| crystal | space group | case | functional | remark | top optical phonon [cm⁻¹] | experiment |
|---|---|---|---|---|---|---|
| trigonal Se | P3₁21, No. 152 | +3% (0001) biaxial strain | PBE+D3(BJ) | without LO-TO splitting | 209 | unstrained Se (trigonal, P3121): highest zone-centre phonon 29.5 meV (A1 mode, Raman) |